{"formula": "reaction of SiH(CH3)3 with N2H4 to form Si(CH3)3(NHNH2) and H2 in the gas phase", "xc": "PW6B95-D3(BJ)//ωB97X-D3(BJ)", "remark": "the same calculation in ωB97M-V missed its lab check on activation energies", "ΔH‡ (298 K, singlet path, vs. separated reactants) [kJ mol⁻¹]": 164.2}
{"formula": "gas-phase reaction TaF4(NEt2) → TaHF4 + EtN=CHMe", "xc": "ωB97M(2)//PBE0-D3(BJ)", "remark": "not checked against measurements; the saddle lies below the separated products", "HTS − H_reactants at 298 K, single step [kJ mol⁻¹]": 169.8}
{"formula": "the gas-phase oxygen transfer Ru(tmm)(CO)2 + N2O → RuO(tmm)(CO)2 + N2", "case": "tmm: trimethylenemethane", "xc": "r2SCAN-D4//ωB97X-D3(BJ)", "remark": "the same calculation in ωB97M-V missed its lab check on activation energies", "ΔH‡ (298 K, singlet path, vs. separated reactants) [kJ mol⁻¹]": 103.6}
{"formula": "gas-phase oxidative addition Mo(CH2CHCH2)Cp(CO) + SiH2Cl2 → Mo(CH2CHCH2)(SiH2Cl)CpCl(CO)", "xc": "PBE0-D3(BJ)//ωB97X-D3(BJ)", "remark": "the same calculation in ωB97M-V missed its lab check on activation energies; part of the path wasn't followed, so the barrier may be higher", "ΔH‡ (298 K, singlet path, vs. separated reactants) [kJ mol⁻¹]": -33.1}